We ran PBE on Bi1 Ca4 O1 P1 (I4mm) and found that its elastic constant C13 is 22.84 GPa, its elastic constant C33 is 87.67 GPa and its elastic constant C44 is 30.83 GPa.
We ran PBE on Al1 Ga1 Sb2 (P-4m2) and found that its lowest optical phonon at the zone centre (negative if imaginary) is 60.18 cm⁻¹.
When LaSbN2I2 (Pmm2) (at 4 GPa) is calculated with PBE+D3(BJ), the lattice constant a is 3.785 Å, the lattice constant b is 4.086 Å, the lattice constant c is 9.385 Å, the density is 6.206 g/cm³ and the mean distance to the nearest neighbour is 2.469 Å.
When monoclinic AlNbO4 (C2/m) (-0.5% uniaxial strain along [001]) is calculated with PBE, the electron effective mass is 1.28 m_e.
When Fe5Ga3Al2 (C2/m) is calculated with PBE, the formation energy is -0.14 eV/atom.
We ran PBEsol on Br1 Hg2 I1 (I4mm) (biaxial ε_∥ = +2%, (110) plane) and found that its volume is 33.1 Å³/atom.
When Cl1 Li4 N1 (R-3m) (biaxial ε_∥ = -3%, (0001) plane) is calculated with PBE (remark: doubtful), the hole mass (harmonic mean over directions) is 0.990 m_e.
We ran GFN1-xTB (tight binding) on S1 Se7 W4 (P3m1) (biaxial ε_∥ = +1%, (0001) plane) and found that its volume is 18.9 Å³/atom.
When Cu3 Mn1 (Cmmm) is calculated with PBEsol (remark: not the ground state), the volume is 11.8 Å³/atom.
We ran SCAN on a two-dimensional (2D) nanosheet of Sb2 Se1 Te2 (remark: doubtful) and found that its electron affinity is 4.80 eV.
When K1 N2 Na1 Pb1 (P-4m2) (under uniaxial strain of +1.5% in the [110] direction) is calculated with rev-vdW-DF2 (remark: doubtful), the density of states within about 0.2 eV of the Fermi level is 0.191 states/eV per atom.
When Ca1 H2 In1 N1 (P-6m2) (at p = 1 GPa) is calculated with rev-vdW-DF2, the change in volume is -7.221 %.